Computed values

Ba4Pd2TeS [Imma] was studied in EV93, where its calculated Eg equals 0.61 eV. Mg2Si2P3As [C2] was studied in MACE-MPA-0 (machine-learned potential), where its shear modulus (VRH average) equals 29.21 GPa, its aggregate Young's modulus Y (VRH) equals 78.21 GPa and its VRH Poisson's ratio equals 0.339.